Computed values

Crystal; Case; Method; Remark; Result
gaseous TaOCl2; name: dichlorooxotantalum; binary-encounter-Bethe (BEB) theory on G0W0 levels//ωB97X-D3(BJ); not checked against measurements; "total electron-impact ionization cross section at 70 eV 12.5 Å²; total electron-impact ionization cross section at 100 eV 12.1 Å²; total electron-impact ionization cross section at 200 eV 9.68 Å²; total electron-impact ionization cross section at 500 eV 5.70 Å²; total electron-impact ionization cross section at 1000 eV 3.46 Å²"
aqueous hydrolysis of the Si–N bond in the silicon nitride cluster model SiF3–N(SiH3)2, assisted by acetic acid; plus 3 explicit H2O, etchant conc. 1 M, proceeding associatively; ωB97M-V/SMD//B3LYP-D4; "this method missed its lab check; ωB97M-V's Si-N barriers are far below those from measured etch rates"; "gas-phase electronic part of the Gibbs energy barrier at 25 °C -19.1 kJ/mol; continuum solvation part of the Gibbs energy barrier at 25 °C -14.0 kJ/mol; zero-point part of the Gibbs energy barrier at 25 °C 9.2 kJ/mol; thermal enthalpy part of the Gibbs energy barrier at 25 °C -1.2 kJ/mol; entropic (-TΔS) part of the Gibbs energy barrier at 25 °C 60.0 kJ/mol"